Formula; Space group; Case; Theory; Remark; Result
ordered YTe0.5S0.5; P63/mmc; -; hybrid DFT (HSE06); without LO-TO splitting; top optical phonon 318 cm-1
In2Al2P3Sb; R3m; +1% biaxial strain in the (11-20) plane; hybrid DFT (HSE06); -; lowest optical phonon at the zone centre (negative if imaginary) 46.80 cm⁻¹
AgCu2; P63/mmc; -; DFT (r2SCAN); -; energy of formation 0.1 eV/atom
In2Ga2AlAs5; Imm2; -; DFT (PBEsol); -; energy of formation -0.3 eV/atom
In2Te5; I4/m; -; PET-OMAD-S (machine-learned potential); without LO-TO splitting; top optical phonon 188 cm-1
Sr2TiPtO6; I4/m; -; DFT (r2SCAN); -; energy of formation -2.6 eV/atom
CuPdIn; C2/m; -; SG4; -; energy of formation -0.3 eV/atom
Si2C3; I-4m2; at a pressure of 10 GPa; PET-OMat-S (machine-learned potential); -; "mean lattice thermal conductivity at 300 K 108.5 W/(m K); lattice thermal conductivity across the c axis at 300 K 118.3 W/(m K); mean lattice thermal conductivity at 300 K with a single isotope of each element 116.1 W/(m K)"